compound, space group, case, method, specific surface energy [J m⁻²]
NbVP, Pnma, "(210) surface, top layer P, then Nb", r²SCAN, 1.95
Sr2Ca2As2O, I4/mmm, "(110) surface, top layer a half-occupied layer of Ca, then Sr2As2O", r2SCAN+rVV10, 0.93
La2AlSb4, P-4m2, "(001) surface, ending in half a plane of Al over Sb", r2SCAN+rVV10, 1.10
Sr4Cu2Fe3O8Se2, I4/mmm, "(001) surface, top layer a half-occupied layer of Cu, then Se", r²SCAN, 0.93
Ba3Cu2Ag4, C2/m, "(010) surface, top layer Ba3Cu2Ag4, then Ba3Cu2Ag4", r²SCAN, 0.68
Al4TiO8, C2/m, "(001) surface, top layer O, then Al", r²SCAN, 1.51
Zr4N, Cmce, "(010) surface, ending in Zr over Zr and N", r²SCAN, 1.71
InO (indium monoxide), I4/mmm, "(001) surface, top layer In, then 2 O", r²SCAN, 1.26
Cr5S8, C2/m, "(11-1) surface, top layer S, then S and Cr", r²SCAN, 0.54
Y3Si6N11, P4bm, "(100) surface, top layer N, then Si", r²SCAN, 2.57
BaPd2Sb2, P4/nmm, "(101) surface, top layer a half-occupied layer of Ba, then PdSb", r²SCAN, 0.72
Ti6Mn5Pt, Immm, "(100) surface, top layer Ti6Mn5Pt, then Ti6Mn5Pt", r²SCAN, 1.99